{"compound": "CaLaAgTe3", "space_group": "P21/m", "system": "(010) surface, 8.7 Å film", "method": "SevenNet-l3i5+D3(BJ) (machine-learned potential)", "surface energy per unit area [J/m2]": 0.89}
{"compound": "Al5Co4Si", "space_group": "P-1, #2", "system": "manganese at the cobalt position (12-fold site), 1 in 12", "method": "r2SCAN", "lattice constant a [Å]": 3.998, "b [Å]": 5.489, "c lattice constant [Å]": 6.346, "mean dopant-site bond length (CN = 12) [Å]": 2.598, "change in cell volume per atom [%]": 1.712}
{"compound": "BaAgF6", "space_group": "R-3m", "system": "(11-20) surface, 7.5 Å film", "method": "BLYP", "computed E_gap [eV]": 0.00}
{"compound": "BRh6Zn5", "space_group": "Immm, #71", "system": "(001) slab, 12.2 Å film", "method": "HSE06", "computed E_gap [eV]": 0.00}
{"compound": "La3O12Ti4", "space_group": "Amm2, #38", "system": "neutral hydrogen at an interstitial site, 38-atom cell, from the pure elements", "method": "OFR2", "remark": "doubtful: it includes the strain energy of another functional's geometry", "ΔE_f [eV]": 0.51}
{"compound": "O3S", "space_group": "P21/c, #14", "system": "hydrogen at the oxygen position (site 1 of 3), 1 in 24", "method": "r2SCAN", "total spin magnetic moment of the cell [Bohr magnetons]": 1, "largest local spin magnetic moment μ_spin [Bohr magnetons]": 0.190}
{"compound": "Ba3I2Si", "space_group": "Fddd, #70", "system": "(010) slab, 10.4 Å film", "method": "PBEsol", "computed min. direct gap [eV]": 0.245}
{"compound": "Br3I3Mg2Mn", "space_group": "P1, #1", "method": "r2SCAN+SOC", "remark": "doubtful", "directional harmonic mean hole mass ⟨1/m_h*⟩⁻¹ [mₑ]": 1.028}
{"compound": "Au3Cu2Ge", "space_group": "P4/mmm", "system": "(110) surface, 6.6 Å film", "method": "r2SCAN", "computed E_gap [eV]": 0.00}
{"compound": "CaSnSr2Te4", "space_group": "P2/m, #10", "system": "neutral strontium vacancy defect (site 2 of 2), 32-atom cell, from the pure elements", "method": "LDA", "remark": "doubtful: it includes the strain energy of another functional's geometry", "ΔE_f [eV]": 5.65}
{"compound": "K3SeTaTe3", "space_group": "R3m, #160", "system": "niobium at the tantalum position, 1 in 4", "method": "rev-vdW-DF2", "computed max. energy gap near E_F [eV]": 1.223, "computed occupied-unoccupied gap [eV]": 1.223}
{"compound": "Mo8NbW3", "space_group": "Cmmm, #65", "system": "(010) slab, 9.4 Å film", "method": "HSE06", "electron work function [eV]": 4.11}